At the LAK on r2SCAN geometries level, Sb-site-doped AlSb (F-43m) with 2.7×10²⁰ Si atoms per cm³ (1.56% of that sublattice) (periodically repeated neutral impurity, at the pure host's r2SCAN+rVV10 lattice constants, SOC not included) (remark: not checked against measurements) shows a valence band maximum relative to the Fermi level of 0.113 eV and a depth of the Fermi level below the CBM of 1.741 eV.
According to ωB97M-V//ωB97X-D3(BJ), the gas-phase dissociative electron attachment e⁻ + MgCp2(NH3) → MgCp(NH3) + Cp⁻ (remark: not checked against measurements) has a 0 K thermochemical limit for the reaction of 1.72 eV.
According to harmonic transition-state theory on r2SCAN+rVV10//rev-vdW-DF2, the reaction Sc(acac)3* → Sc(CH3C(O)CHC(CH2)O)(acac)2* + H* on Al/Sc-terminated Al3Sc(111) precovered with 6.9 H per nm² (2.03 nm² cell, acac: acetylacetonate) (remark: the same calculation in rev-vdW-DF2 missed its lab check on clean surfaces' barriers; the search may have missed a lower arrangement of the layer; may be too fast, as any rise to the separated fragments isn't counted) has a log10 of the forward rate constant in s⁻¹ at 200 °C of 2.3, a log10 of the forward rate constant in s⁻¹ at 300 °C of 3.9 and a log10 of the forward rate constant in s⁻¹ at 400 °C of 5.0.
According to r2SCAN+rVV10, the reaction Zr(OiPr)* + 3 F* → Zr vacancy + ZrF3(OiPr)(g) at a top Zr atom (originally bonded to 6 F; already out on the surface, 6.4 Å from its lattice site) on fluorinated monoclinic ZrO2(-111), with 18.0 F per nm² (in a rebuilt form of the surface, 1.33 nm² cell) (remark: not checked against measurements; includes a rearrangement of the surface; the surface has many rebuilt forms, and lower ones may exist; the surface is metastable, as it has a lower form) has an energy required for desorption of the etch product of 2.90 eV.
At the r2SCAN+rVV10//rev-vdW-DF2 level, the reaction SiClN(CH3)2* → SiN(CH3)2* + Cl* on Si-terminated HfSi(210) (axes b < c < a) (remark: not checked against measurements) shows a ΔrE for separately adsorbed species of -0.26 eV.
At the r2SCAN ΔSCF on r2SCAN+rVV10 geometries level, a surface Zn atom (bonded to 3 O, and to N of the adsorbate; 1.3 Å below the adsorbate-free surface's top heavy atom) beside intact adsorbed HNMe2 on hydroxylated wurtzite ZnO(0001), with 5.6 bridging OH per nm² (coverage 0.92 per nm²) (remark: the slab has an unscreened polarization field; the slab's own field lowers the top's lines by roughly 0.2 eV against the substrate's; a bond of the surface opens) shows a Zn 2p3/2 BE shift from the substrate signal of 0.21 eV and a ΔBE_initial(Zn 2p3/2) vs. substrate peak of 0.18 eV.
At the RPBE-D3//r2SCAN+rVV10 level, ZrCl4 adsorbed on amorphous Si3N4 with 4.3 F and 4.3 NH per nm² (coverage 0.86 per nm², intact) (remark: not checked against measurements; one small patch, and a learned potential made the glass; the surface is metastable, as it has a lower form) shows an adsorption energy (negative if bound) of -0.87 eV.
According to rev-vdW-DF2, the band of the umbrella of CH3 bonded to N (mixed with the antisymmetric deformation of CH3 bonded to Si; 2 modes per cell) at the reacting site before the step SiMe3* → SiMe2* + Me* (earlier: SiMe3(NMe2) dissociates at its bond to NMe2) on clean (111) surface of iridium (simulation cell of 1.0 nm²) (remark: not checked against measurements) has a surface-normal component of the infrared intensity per cell of 3.5 km/mol.
At the TASK on r2SCAN geometries level, ZnO (P63mc) with As on 2.78% of the Zn sites (1.2×10²¹ cm⁻³) (periodic array of neutral dopants, at the undoped r2SCAN lattice, site symmetry m, no spin-orbit coupling) (remark: not checked against measurements; another form is close in energy, and other methods may prefer it) shows an EF − EC of 0.970 eV.
According to RPBE//rev-vdW-DF2, Cu(dmap)2 adsorbed on Al-terminated θ-CuAl2(001) precovered with 10.9 O per nm² (1.83 nm² cell, dmap: 1-dimethylamino-2-propoxide) (remark: the same calculation in rev-vdW-DF2 missed its lab check on clean surfaces; the surface itself rearranges; the layer rearranges into a higher form than its reference, and a lower one may exist; an adsorbed state may be short-lived; it may split as it lands; the layer has a lower arrangement that the search missed) has an adsorption energy E_ads (negative = bound) of -1.70 eV.
According to HSE06, Zr-site Co in monoclinic ZrO₂ (space group No. 14) (charge 0, spin 5/2, about C1 symmetry, nucleus: O with 1 Co at 1.84 Å and 2 Zr at 2.11 to 2.18 Å, 1.84 Å from the atom with the most spin) has a Np↑ − Np↓ in the atom's PAW sphere of 0.260 electrons.
At the harmonic transition-state theory on optB88-vdW//rev-vdW-DF2 level, the elementary step AlH₃(N(CH₃)₃)(ads) → AlH₂(N(CH₃)₃)(ads) + H(ads) on Ru(0001) bearing an O precoverage of 9.8 nm⁻² (A = 1.02 nm²) (remark: the same calculation in rev-vdW-DF2 missed its lab check on clean surfaces' barriers; it may split as it lands; the layer rearranges into a higher form than its reference, and a lower one may exist; may be too fast, as any rise to the separated fragments isn't counted) shows a log10 of the forward rate constant in s⁻¹ at 200 °C of 7.2, a log10 of the forward rate constant in s⁻¹ at 300 °C of 8.2 and a log10 of the forward rate constant in s⁻¹ at 400 °C of 8.9.
According to DD-r2SCAN, a C vacancy next to C-site P in 4H-SiC (C(h)–C(h) pair, M = 1 μB (q = 0), M = 0 μB (q = -1)) (remark: one charge is never the lowest (negative U); such values missed their lab check) has an emission linewidth at 0 K for electron capture by the 0 charge state of 0.35 eV.
According to HSE06, V_O in a-In-Al-Zn-O (In:Al:Zn = 3:1:2) (averaged over 6 sites whose O site has 3 In and 1 Zn neighbours) (remark: a learned potential made the glass; not checked against measurements; the RPA puts such levels lower in energy; some of its traps are shallow in r2SCAN, and may ionise in a larger cell) has an Ec − ε(2+/0) of -0.15 eV and an energy separation EC − ET for the +2/0 transition, each charge state having made any downhill hop of -0.30 eV.
At the B3LYP-D4/C-PCM with no outer waters level, Bi(C₂H₄NO₂)₂(H₂O)₃⁺ (aq) (roughly pentagonal bipyramidal, singlet, ligand bound by 2 amine N and 2 carboxyl O; ligand, in any protonation state: glycinate) shows a largest harmonic wavenumber of 3837 1/cm.
At the r2SCAN-D4/SMD//B3LYP-D4 level, the cleavage of the Si–H bond in Si(SiH₃)₃-H (Si cluster model) by aqueous OH⁻ (associative pathway, 4 additional explicit waters, etchant concentration 1 mol/L) (remark: this method missed its lab check) shows a G_rel of the reactant complex (RC) at 25 °C, with the infinitely separated reactants set to zero of 26.7 kJ/mol, a Gibbs free energy of the first transition state (Si-O bond formation) relative to the separated reactants at 25 °C of 53.4 kJ/mol, a ΔG of the adduct intermediate with respect to the separate reactants at 25 °C of 43.2 kJ/mol, a ΔG(TS2, Si–H cleavage + H transfer) vs. separated reactants at 25 °C of 65.1 kJ/mol and a Gibbs free energy of the product complex relative to the separated reactants at 25 °C of -53.9 kJ/mol.